Computed values

- low-cristobalite SiO₂(101) (single-silanol coverage: 4.9 nm⁻²), band of the antisymmetric N-C stretch of CH3 bonded to N (mixed with the rock of CH3 bonded to N; bend of OH bonded to Si; the lower in wavenumber of 2 such; one mode per cell) at the reacting site after the step O-H* + HfCp(NMe2)3 → O-Hf(C5H5)(NMe2)2* + HNMe2, A_cell = 1.6 nm²: DFT-PBEsol (remark: not checked against measurements; the product may have lower forms) infrared intensity per cell for polarization perpendicular to the surface 0.4 km/mol
- otherwise H-passivated Si(001)-(2×1) surface, band of the wag of BH2 bonded to Ge and Si (one mode per cell) at the reacting site after the step B2H6(g) → BH3* + BH3(g) (at the two atoms of one dimer (bare Si and bare Ge)), A_cell = 2.4 nm²: r2SCAN+rVV10 (remark: not checked against measurements; this method's intensities are noisy on Si and Ge, and weak ones by twofold or more; the product may have lower forms) infrared intensity per cell for polarization perpendicular to the surface 0.4 km/mol
- (101̄0) face of AlN whose topmost Al atoms each carry one NH₂ and whose topmost N atoms each carry one H, band of the rock of NH2 bonded to Al (mixed with the wag of NH2 bonded to Al; the lower in wavenumber of 2 such; 4 modes per cell) at the reacting site after the step N-H* + HfCl4 → N-HfCl3* + HCl, A_cell = 0.9 nm²: HSE06-D3(BJ) (remark: not checked against measurements; the product may have lower forms; less sure, as it couples to atoms that were held) infrared intensity per cell for polarization perpendicular to the surface 1.6 km/mol
- Ge(100)-(2×1), with one H on each dimer atom, band of the rock of CH3 bonded to Si (mixed with the antisymmetric Si-C stretch of CH3 bonded to Si; the 2nd highest in wavenumber of 3 such; 2 modes per cell) at the reacting site after the step Ge-H* + SiMe3(NMe2) → Ge-SiMe3* + HNMe2, 1.3 nm² cell: rev-vdW-DF2 (remark: not checked against measurements; the product may have lower forms) infrared intensity per cell for polarization perpendicular to the surface 1.3 km/mol
- NH₂/NH-terminated β-Si₃N₄(0001) (6.0 NH₂ nm⁻², 6.0 NH nm⁻²), band of the rock of NH2 bonded to Si (2 modes per cell) at the reacting site before the step N-H* + SiMe3Cl → N-SiMe2Cl* + CH4, A_cell = 1.5 nm²: HSE06-D3(BJ) (remark: not checked against measurements; less sure, as it couples to atoms that were held) infrared intensity per cell for polarization perpendicular to the surface 4.5 km/mol
- hydrogen-covered (100) face of Si₀.₅Ge₀.₅ (2×1 phase, one H bound to each dimer atom), band of the bend of GeH bonded to three Si (2 modes per cell), A_cell = 1.2 nm²: DFT-PBEsol (remark: not checked against measurements; one random arrangement of the alloy; rough, from few k-points) in-plane IR intensity per cell (x + y) 350 km/mol
- hydroxylated (1̄11) face of monoclinic-phase HfO₂ with singly coordinated OH at 2.3 nm⁻² and bridging OH at 2.3 nm⁻², band of the O-H stretch of hydrogen-bonded OH bonded to two Hf (2 modes per cell) at the reacting site before the step O-H* + HfCl4 → O-HfCl3* + HCl, A_cell = 1.3 nm²: DFT-PBEsol (remark: not checked against measurements) infrared intensity per cell for polarization perpendicular to the surface 92 km/mol
- hydroxylated α-Al₂O₃(0001) surface with 15.3 bridging OH groups per nm², band of the Al-O stretch of OH bonded to two Al and Hf (mixed with the skeletal bend at Al bonded to six O; the higher in wavenumber of 2 such; one mode per cell) at the reacting site after the step O-H* + O-HfCl3* → (O)2HfCl2* + HCl (earlier: HfCl4 binds at O-H and loses Cl as HCl), A_cell = 1.4 nm²: DFT-PBEsol (remark: not checked against measurements; the product may have lower forms; less sure, as it couples to atoms that were held; rough, from few k-points) in-plane IR intensity per cell (x + y) 82 km/mol
- pristine Ru(0001) slab, band of the symmetric Ru-O stretch of O bonded to three Ru (2 modes per cell) at the reacting site after the step O2 → O* + O* (O2 dissociates at its O-O bond), A_cell = 1.0 nm²: rev-vdW-DF2 (remark: not checked against measurements; the product may have lower forms) infrared intensity per cell for polarization perpendicular to the surface 7.4 km/mol
- hydroxylated bixbyite In2O3(111), with 3.4 bridging OH per nm², band of the O-H stretch of OH bonded to two In (one mode per cell) at the reacting site before the step O-H* + HfCl4 → O-HfCl3* + HCl, 1.8 nm² cell: DFT-PBEsol (remark: not checked against measurements; rough, from few k-points) in-plane IR intensity per cell (x + y) 0.4 km/mol